Computed values

With DFT (PBEsol), we obtain for BaNb7O9 [P4/mmm] a density of states within about 0.4 eV of the Fermi level of 0.280 states/eV per atom.
With DFT (PBEsol), we obtain for the ZrCoGe(1 0 0) surface [No. 129] (film 3.8 angstroms in thickness) a density of states within about 0.2 eV of the Fermi level of 0.911 states/eV per atom.
With HSE06 hybrid DFT, we obtain for SnPbTi2O6 [No. 107] a volume of 14 Å³/atom.
Calculations on the AgCu4Al3(11-20) surface [No. 156] (film 4.1 angstroms in thickness) with vdW-DF2 yield a work function of 4.3 eV.
With r2SCAN meta-GGA, we obtain for the neutral Ir_Ru defect (site 4 of 5) in RuIr [No. 8] (30-atom supercell) a mean outward shift of the defect site's first shell of neighbours of 0.009 Å and a largest shift of a host atom of 0.014 Å.
When YSi2 (I41/amd) is measured, a = 4.04, c = 13.42 Å (alpha-ThSi2 type) and the density is 4.39 g/cm³ (tetragonal, theoretical density). Calculations on ThSi2-type yttrium disilicide with r2SCAN meta-GGA yield a lattice constant a of 3.977 Å, a lattice constant c of 14.55 Å, a density of 4.187 g/cm³, a mean distance to the nearest neighbour of 2.582 Å and a shortest distance between two atoms of 2.345 Å.
With DFT (PBEsol), we obtain for the TaNb4CN4(1 1 0) surface [No. 107] (film 6.6 angstroms in thickness) a surface energy of 1.7 J/m2.
Calculations on a neutral Ta-on-Nb antisite (site 3 of 3) in TaNb3O10 [P1] (28-atom cell, from the pure elements) with r2SCAN meta-GGA yield a formation energy of -0.6 eV.